monoclinic BeSiAsP (Cc, #9)
functional: AMSET without the carriers' screening of phonons (r²SCAN's bands fitted to HSE06's, with spin-orbit coupling)
mobility of electrons at 900 K by AMSET: 115 cm²/(V s)
peak power factor with electrons at 900 K by AMSET: 64.0 μW/(cm K²)
Seebeck coefficient with 10¹⁹ electrons per cm³ at 900 K by AMSET: -441 μV/K
peak figure of merit with electrons at 900 K for an assumed lattice: 2.24
mobility of electrons at 900 K by AMSET along the second-best axis: 110 cm²/(V s)
rate at which polar phonons scatter electrons in the pure crystal at 900 K: 28.4 per ps

BaAu2SnS4 (I222)
functional: AMSET without the carriers' screening of phonons (r²SCAN's bands fitted to HSE06's, with spin-orbit coupling)
mobility of electrons at 900 K by AMSET: 8 cm²/(V s)
peak power factor with electrons at 900 K by AMSET: 2.1 μW/(cm K²)
Seebeck coefficient with 10¹⁹ electrons per cm³ at 900 K by AMSET: -328 μV/K
peak figure of merit with electrons at 900 K for an assumed lattice: 0.18
mobility of electrons at 900 K by AMSET along the second-best axis: 7 cm²/(V s)
rate at which polar phonons scatter electrons in the pure crystal at 900 K: 408.5 per ps

trigonal MgZnSeS (P3m1, #156)
functional: AMSET without the carriers' screening of phonons (r²SCAN's bands fitted to HSE06's, with spin-orbit coupling)
mobility of electrons at 900 K by AMSET: 47 cm²/(V s)
peak power factor with electrons at 900 K by AMSET: 4.1 μW/(cm K²)
Seebeck coefficient with 10¹⁹ electrons per cm³ at 900 K by AMSET: -230 μV/K
peak figure of merit with electrons at 900 K for an assumed lattice: 0.29
mobility of electrons at 900 K by AMSET along the second-best axis: 51 cm²/(V s)
rate at which polar phonons scatter electrons in the pure crystal at 900 K: 171.8 per ps

monoclinic tellurium pentoxide (P21, #4)
functional: AMSET without the carriers' screening of phonons (r²SCAN's bands fitted to HSE06's, with spin-orbit coupling)
mobility of electrons at 900 K by AMSET: 2 cm²/(V s)
peak power factor with electrons at 900 K by AMSET: 2.6 μW/(cm K²)
Seebeck coefficient with 10¹⁹ electrons per cm³ at 900 K by AMSET: -452 μV/K
peak figure of merit with electrons at 900 K for an assumed lattice: 0.19
mobility of electrons at 900 K by AMSET along the second-best axis: 1 cm²/(V s)
rate at which polar phonons scatter electrons in the pure crystal at 900 K: 776.2 per ps

In4Se3S (P63mc)
functional: AMSET without the carriers' screening of phonons (r²SCAN's bands fitted to HSE06's, with spin-orbit coupling)
mobility of electrons at 900 K by AMSET: 77 cm²/(V s)
peak power factor with electrons at 900 K by AMSET: 4.4 μW/(cm K²)
Seebeck coefficient with 10¹⁹ electrons per cm³ at 900 K by AMSET: -213 μV/K
peak figure of merit with electrons at 900 K for an assumed lattice: 0.33
mobility of electrons at 900 K by AMSET along the second-best axis: 77 cm²/(V s)
rate at which polar phonons scatter electrons in the pure crystal at 900 K: 104.7 per ps

ScGaTe3 (Cmc21)
functional: AMSET without the carriers' screening of phonons (r²SCAN's bands fitted to HSE06's, with spin-orbit coupling)
mobility of electrons at 900 K by AMSET: 20 cm²/(V s)
peak power factor with electrons at 900 K by AMSET: 20.5 μW/(cm K²)
Seebeck coefficient with 10¹⁹ electrons per cm³ at 900 K by AMSET: -407 μV/K
peak figure of merit with electrons at 900 K for an assumed lattice: 1.12
mobility of electrons at 900 K by AMSET along the second-best axis: 27 cm²/(V s)
rate at which polar phonons scatter electrons in the pure crystal at 900 K: 147.2 per ps

rhombohedral Cd2SeS (R3m, #160)
functional: AMSET without the carriers' screening of phonons (r²SCAN's bands fitted to HSE06's, with spin-orbit coupling)
mobility of electrons at 900 K by AMSET: 67 cm²/(V s)
peak power factor with electrons at 900 K by AMSET: 4.3 μW/(cm K²)
Seebeck coefficient with 10¹⁹ electrons per cm³ at 900 K by AMSET: -207 μV/K
peak figure of merit with electrons at 900 K for an assumed lattice: 0.31
mobility of electrons at 900 K by AMSET along the second-best axis: 68 cm²/(V s)
rate at which polar phonons scatter electrons in the pure crystal at 900 K: 143.4 per ps

ZnPdF6 (R-3)
functional: AMSET without the carriers' screening of phonons (r²SCAN's bands fitted to HSE06's, with spin-orbit coupling)
mobility of electrons at 900 K by AMSET: 0.0 cm²/(V s)
peak power factor with electrons at 900 K by AMSET: 2.1 μW/(cm K²)
Seebeck coefficient with 10¹⁹ electrons per cm³ at 900 K by AMSET: -651 μV/K
peak figure of merit with electrons at 900 K for an assumed lattice: 0.19
mobility of electrons at 900 K by AMSET along the second-best axis: 0.0 cm²/(V s)
rate at which polar phonons scatter electrons in the pure crystal at 900 K: 1280.3 per ps

Mg4ZnSe5 (P21), temperature: 900, bands: hse06, carriers: electrons, doping: 19
functional: AMSET without the carriers' screening of phonons (r²SCAN's bands fitted to HSE06's, with spin-orbit coupling)
mobility of electrons at 900 K by AMSET: 40 cm²/(V s)
mobility of electrons at 900 K by AMSET along the second-best axis: 41 cm²/(V s)
share of polar phonons in the pure crystal's scattering of electrons at 900 K: 96 %
rate at which polar phonons scatter electrons in the pure crystal at 900 K: 191.3 per ps
mobility with 10¹⁹ electrons per cm³ at 900 K by AMSET: 34 cm²/(V s)
conductivity with 10¹⁹ electrons per cm³ at 900 K by AMSET: 55 S/cm

warwickite-type MgGaO(BO3)
functional: AMSET without the carriers' screening of phonons (r²SCAN's bands fitted to HSE06's, with spin-orbit coupling)
mobility of electrons at 900 K by AMSET: 8 cm²/(V s)
peak power factor with electrons at 900 K by AMSET: 2.0 μW/(cm K²)
Seebeck coefficient with 10¹⁹ electrons per cm³ at 900 K by AMSET: -306 μV/K
peak figure of merit with electrons at 900 K for an assumed lattice: 0.15
mobility of electrons at 900 K by AMSET along the second-best axis: 7 cm²/(V s)
rate at which polar phonons scatter electrons in the pure crystal at 900 K: 500.7 per ps

gahnite (zinc aluminate)
functional: AMSET without the carriers' screening of phonons (r²SCAN's bands fitted to HSE06's, with spin-orbit coupling)
mobility of electrons at 900 K by AMSET: 13 cm²/(V s)
peak power factor with electrons at 900 K by AMSET: 2.3 μW/(cm K²)
Seebeck coefficient with 10¹⁹ electrons per cm³ at 900 K by AMSET: -282 μV/K
peak figure of merit with electrons at 900 K for an assumed lattice: 0.17
mobility of electrons at 900 K by AMSET along the second-best axis: 13 cm²/(V s)
rate at which polar phonons scatter electrons in the pure crystal at 900 K: 327.7 per ps

Pb2Bi2O2S3 (C2/m), temperature: 900, bands: hse06, carriers: electrons, doping: 19
functional: AMSET without the carriers' screening of phonons (r²SCAN's bands fitted to HSE06's, without spin-orbit coupling)
mobility of electrons at 900 K by AMSET: 22 cm²/(V s)
mobility of electrons at 900 K by AMSET along the second-best axis: 22 cm²/(V s)
share of polar phonons in the pure crystal's scattering of electrons at 900 K: 96 %
rate at which polar phonons scatter electrons in the pure crystal at 900 K: 249.7 per ps
mobility with 10¹⁹ electrons per cm³ at 900 K by AMSET: 21 cm²/(V s)
conductivity with 10¹⁹ electrons per cm³ at 900 K by AMSET: 34 S/cm